According to PBEsol ΔSCF on r²SCAN+rVV10 geometries, a surface Co atom (bonded to 9 Co, and to C of the adsorbate; level with the adsorbate-free surface's top heavy atom; one of 2 alike) beside intact adsorbed C2H4 on clean Co(0001) (coverage 1.19 × 10¹⁴ cm⁻²) (remark: about the mean of a spin-split line) has a core-level Co 2p3/2 binding-energy shift (relative to the substrate's own line) of -0.15 eV.

At the r²SCAN+rVV10 level, the reaction Si-O + HBr → Si-Br + H-O of one molecule with one Si-O bond in SiOCN glass (H atomic fraction 11%, model stoichiometry Si40O40N18C10H14) (one typical bond, r = 1.62 Å, θ(Si–O–Si) = 120°, nearest neighbors of attacked Si: 3 O and 1 N, of leaving O: 2 Si) (remark: the glass is a bond-switching model) shows a zero-point correction to the energy of the molecule beside the bond before it reacts (relative to the free gas and the empty glass) of 0.05 eV.

At the HSE06 on r²SCAN geometries level, an O atom (neighbours Zn at 1.92 Å (which has 4 O), Zn at 1.98 Å (4 O), In at 2.12 Å (5 O), In at 2.53 Å (5 O); 2.38 Å from the defect) at an O vacancy with one H 4.1 Å away (charge -1; as H on metal; the missing O was bonded to 2 In and 2 Zn; the metals nearest to the vacant site are Zn at 1.6 Å, In at 1.8 Å, In at 2.5 Å, In at 3.1 Å and Zn at 3.3 Å) in indium zinc oxide (amorphous, 1 In per 1 Zn) (remark: such values missed their lab check; a learned potential made the glass; metals trap two of the electrons, and in HSE06 such forms are almost never as stable as charge +1) shows a quadrupole coupling C_Q of ¹⁷O of 2.79 MHz and a field-gradient asymmetry η of 0.65.

At the r²SCAN+rVV10 level, the reaction Sn(NH2)4* → Sn vacancy + Sn(NH2)4(g) at a top Sn atom (originally bonded to 6 F) on SnF4(001) facet (1.65 nm² slab cell) (remark: not checked against measurements; a state may be metastable) shows a desorption energy of the etch product of 6.35 eV.

According to PBEsol at r²SCAN's lattice, the tungsten-nitrogen pair (W(Hf)–N(O)) in hafnium zirconate (space group Pc, No. 7) (polar orthorhombic phase, Hf and Zr in alternate (001) planes, charge +3, at a 3-fold site of O, C1 symmetry, local vibrational mode: the highest of 2, mainly a stretch of W-N) (remark: its lab check passed, but had no case like this; the structure may be metastable in r2SCAN) has a harmonic wavenumber of 901 cm-1.

At the r2SCAN level, niobium trialuminide (space group I4/mmm, No. 139) (D0₂₂ structure, equibiaxial tension in (001), normal direction relaxed) shows a strain normal to the plane (at 12% biaxial strain) of -5.2 %, a strain normal to the plane (at 14% biaxial strain) of -7.0 % and a strain normal to the plane (at 16% biaxial strain) of -10.0 %.

According to HSE06-D3(BJ)//r²SCAN+rVV10, the reaction O-Ge(OEt)3* + Te(SiMe3)2 → O-Ge(OEt)2(Te(SiMe3))* + SiMe3(OEt) (ligand swap with a co-reactant; following O-H* + Ge(OEt)4 → O-Ge(OEt)3* + EtOH; the grafted Ge is bonded to one O of the surface) on α-cristobalite SiO2(101) with 4.9 single silanols per nm² (1.63 nm² cell) (remark: not checked against measurements) has an adsorption energy before reaction (negative if bound) of -0.79 eV, a reaction energy (from the separated reactants to the separated products) of -0.78 eV, a reaction energy (from the separated reactants to the separated products, at the best site found) of -0.98 eV, a reaction energy (from the separated reactants to the adsorbed products, before desorption) of -1.47 eV and a desorption energy of the gaseous product of 0.70 eV.

According to r²SCAN on r²SCAN+rVV10 geometries, a surface W atom (bonded to O and 10 W, and to Cl and Mo of the adsorbate; 1.0 Å below the adsorbate-free surface's top heavy atom) beside reacted MoO2Cl2 (split into ClMoO2 (on W) and Cl (on W)) on (110) surface of tungsten with a 2×1 superstructure of oxygen in threefold hollows at half-monolayer coverage (coverage 0.88 × 10¹⁴ cm⁻²) (remark: other products may be lower) has a Bader charge of W (ground state) of 0.55 e and a Bader charge of W (with the core hole, counting its charge) of -0.02 e.

According to binary-encounter-Bethe (BEB) theory on Hartree-Fock orbitals with an ωB97M-V threshold, gaseous Si(vinyl)F3 (name: trifluoro(vinyl)silane) (remark: this method missed its lab check) has a peak total electron-impact ionization cross section of 8.94 Å².

According to r²SCAN+rVV10//rev-vdW-DF2, the dissociation of adsorbed SiH2I2 into adsorbed SiH2I and adsorbed I on the Si-terminated (011) surface of IrSi (b < a < c setting) precovered with 5.1 F per nm² (slab cell with a surface area of 1.57 nm²) (remark: the same calculation in rev-vdW-DF2 missed its lab check on clean surfaces' barriers; the clean surface's value is doubtful) has an energy of the transition state less that on the clean surface, both relative to the gas of 0.14 eV.

At the BEEF-vdW on rev-vdW-DF2 geometries level, an ordered monolayer of the alkyne C10H18 (R-C≡CH → RCC* + ½ H2, R = octyl) on clean Ni(111) (molecules packed at 3.85 per nm², 1 to a cell) (remark: this kind of calculation missed its lab check; such changes were mostly too negative) shows a change in work function on coating of -1.26 eV.

At the harmonic transition-state theory on RPBE//rev-vdW-DF2 level, the surface reaction CH2C(CH)CH2_ads → CH2C(C)CH2_ads + H_ads on RuAl(110), Al/Ru termination shows a log10 of the forward rate constant in s⁻¹ (200 °C) of 6.8, a log10 of the forward rate constant in s⁻¹ (300 °C) of 7.9, a log10 of the forward rate constant in s⁻¹ (400 °C) of 8.7 and a log10 of the backward rate constant in s⁻¹ (300 °C, per site at unit coverages) of 6.7.